Simulation summary

r2SCAN predicts that the W-C pair (W on Cu's site and interstitial C) in Cu (Fm-3m) (108-site supercell, 4.09 Å apart, sharing 1 host neighbour, C beside 6 Cu) has a d_min(C-Cu) of 1.88 angstrom.